First-principles data

hexagonal Cr6P4Ti (P-6m2) | r2SCAN | density of states within about 0.4 eV of the Fermi energy: 0.932 states/eV per atom